First-principles data

## orthorhombic Ru₂CTe (space group Pmn2₁), under biaxial strain of +0.8% in the (001) plane
PET-OMAD-S (machine-learned potential) results
E(ε) − E(0): 1.255 meV atom⁻¹
⟨σ∥⟩ (tension positive): 1.746 GPa